DFT results

* amorphous SiO$_{2}$ with 4.1 OH/nm², reaction O-H* + WCl5 → O-WCl4* + HCl, in-plane cell area 1.45 nm², pressure of the gas 10 Pa: transition-state theory on r²SCAN+rVV10 (remark: this method missed its lab check on sticking probabilities; a lower path may exist; one patch of a glass that a learned potential made; the saddle may be that of another motion; the slab has a lower form) activation energy of the reaction from the adsorbed state, from the local Arrhenius slope at 250 °C 0.58 eV, log10(ν / s⁻¹) of the reaction out of the adsorbed state at 250 °C 13.6, base-10 logarithm of the unimolecular rate constant from the adsorbed state in s⁻¹ at 250 °C 8.0, log10 of the reverse rate constant in s⁻¹ at 250 °C 11.6, log10 of the reactive sticking coefficient at 250 °C -0.1